DFT-HSE06 predicts that Ta3Pt5 (Cmmm) has a calculated band gap of 0.00 eV. r2SCAN+SOC gives the (100) surface of Mg2LaZn2 (I4/mmm) (4.3 Å film) a density of states within about 0.2 eV of the Fermi level of 0.985 states/eV per atom.